Computed values

formula	space group	theory	mean electron mass [m_e]
F6 O4 Pb1 Zr3	Fm-3m	r²SCAN	1.50
Rb2NbCl6	Fm-3m	r²SCAN+rVV10	2.70
Co1 Ga2 Ge1 O6	C2/c	r²SCAN+U	0.30
Mg2 O5 W1	Cmcm	r²SCAN	1.50
zinc silicate-V	-	r²SCAN	0.33
Cl2 La1 O2 U1	P4mm	r²SCAN+U	1.30
SrBiSbO6	P-31c	r²SCAN	0.51
C14H15BrN2O2	C2	r²SCAN+rVV10	17.00
SrCaAsI	R3m	r²SCAN+rVV10	0.43
Al4GeO8	C2/m	r²SCAN	0.44
Er2 K3 O6 Sm1	C2/m	r²SCAN	0.69
Li1 Mn1 O12 P4	P1	r²SCAN+U	9.40
Br6 Cr1 In2 Sr1	P-1	r²SCAN+U+rVV10	3.70
Cs2PbCd2Te4	C2/m	r²SCAN+rVV10	0.45
Al1 Ga1 O6 V2	R3	r²SCAN+U	6.70
Rb2CdTiS4	Pmmn	r²SCAN+rVV10	1.30